| compound | symmetry | system | functional | remark | result |
|---|---|---|---|---|---|
| Dy2O6S | #15 | (20-1)-oriented surface, terminated by 2 O over O | DFT (r2SCAN) | - | surface energy per unit area 0.83 J m-2 |
| Ba2W3O10 | C2/m | (001) surface, ending in half a plane of O over WO2, from the bulk band edges | r²SCAN+U | - | electron affinity 3.74 eV |
| Ru2YGe2 | #139 | paired Ge-on-Ru and Ru-on-Ge antisites, charge: 0 | DFT (r2SCAN) | - | energy cost of swapping two nearby atoms 3.18 eV |
| MgY2Ge2 | #127 | (110)-oriented surface, terminated by a half layer of Mg over Y | DFT (r2SCAN) | - | out-of-plane displacement of outer magnesium atoms (positive away from the slab centre) -0.10 angstrom |
| ThP7 | #19 | (010)-oriented surface, terminated by P over a half layer of P and 3 P | DFT (r2SCAN) | - | isotropic surface stress f (tensile positive) 1.1 N/m |
| AlZn2O2N | #36 | S substitutional on N | r²SCAN with HSE06 band edges | - | (0/+) level relative to the valence band maximum 3.26 eV; (0/+) level's depth below the conduction band minimum 0.05 eV |
| SnSr6O8 | #225 | (100)-oriented surface, terminated by Sr2SnO4 over O, from the bulk band edges | hybrid DFT (HSE06) | - | ionization energy 5.25 eV |
| NiSeO4 | #63 | (112)-oriented surface, terminated by O over O, from the bulk band edges | hybrid DFT (HSE06) | - | ionization energy 9.25 eV |
| InAlO3 | R-3c | random alloy | DFT (r2SCAN) | - | formation energy from the elements -2.47 eV atom⁻¹ |
| Ca2FeRhO6 | P-1 | - | DFT (r2SCAN) | - | formation energy from the elements -2.04 eV atom⁻¹ |
| delafossite CuAlO2 | R-3m | Cu on Al's site | hybrid DFT (HSE06) | further charges may be stable | (-/0) level relative to the valence band maximum 0.54 eV; (-/0) level's depth below the conduction band minimum 2.95 eV; (2-/-) level relative to the valence band maximum 3.22 eV; (2-/-) level's depth below the conduction band minimum 0.26 eV |
| Bi3GaS6 | Cmc21 | (010) surface, ending in 2 S over S, from the bulk band edges | hybrid DFT (HSE06) | - | ionization energy 6.82 eV |
| GaAl3Sb4 | P-43m | Si on Ga's site, in the growth that favours it most | r²SCAN+rVV10 with HSE06 band edges | - | defect formation energy ΔHD,q (q = +1, EF = EV) 0.13 eV; defect formation energy ΔHD,q (q = 0, EF = EV) 1.24 eV; defect formation energy ΔHD,q (q = -1, EF = EV) 2.93 eV |
| AlGaPd2Sr | #129 | (101)-oriented surface, terminated by a half layer of Sr over PdGa | DFT (r2SCAN) | - | out-of-plane displacement of outer strontium atoms (positive away from the slab centre) -0.18 angstrom |
| Al7InN8 | #8 | (021)-oriented surface, terminated by InAl3N4 over N, from the bulk band edges | hybrid DFT (HSE06) | - | ionization energy 6.10 eV |
| ZrK2Ge2O7 | #15 | N substitutional on O, 4e site (0, 0.14, 0.25) | r²SCAN with HSE06 band edges | further charges may be stable | unpaired electron number in the q = +3 state 0.00; unpaired electron number in the q = 0 state 1; unpaired electron number in the q = -1 state 0.00 |
| double perovskite NbScSr2O6 | #14 | (010)-oriented surface, terminated by 2 O over Sr2ScNbO2, from the bulk band edges | hybrid DFT (HSE06) | - | electron affinity 2.74 eV |
| TaHS2 | #160 | - | r²SCAN+rVV10 | - | nearest-neighbour bond length d(Ta–H) 1.92 angstrom; nearest-neighbour bond length d(H–S) 2.51 angstrom; nearest-neighbour bond length d(Ta–S) 2.52 angstrom |
| Ba2TiSnO6 | Fm-3m | N on O's site | r²SCAN with HSE06 band edges | - | (0/+) level relative to the valence band maximum 1.37 eV; (0/+) level's depth below the conduction band minimum 3.12 eV; (-/0) level relative to the valence band maximum 1.81 eV; (-/0) level's depth below the conduction band minimum 2.68 eV |
| c-In2O3 | - | In vacancy defect adjacent to a Sn substitutional on In | PBE0 | the host may rearrange around Sn_In–v_In(+1) | pair binding energy for Sn(In) (q = +1) + Vac(In) (q = 0) -> (Sn(In)–Vac(In)) (q = +1) (energy cost of separating the pair) 0.43 eV |
| Sr3WO6 | P21/c | - | DFT (r2SCAN) | - | formation energy from the elements -2.99 eV atom⁻¹ |
| Sm2O2Se | #164 | (01-11)-oriented surface, terminated by O over Sm | DFT (r2SCAN) | - | out-of-plane displacement of outer oxygen atoms (positive away from the slab centre) -0.21 angstrom |
| BeZnTe2 | #31 | F substitutional on Te, 2a site (0, 0.39, 0.27), most favorable growth conditions for the defect | r²SCAN+rVV10 with HSE06 band edges | - | defect formation energy ΔHD,q (q = +1, EF = EV) 1.67 eV; defect formation energy ΔHD,q (q = 0, EF = EV) 3.27 eV; defect formation energy ΔHD,q (q = -1, EF = EV) 4.13 eV |
| Nd2CdGe2 | P4/mbm | (201) surface, ending in Ge over Nd | DFT (r2SCAN) | - | isotropic surface stress f (tensile positive) 1.1 N/m |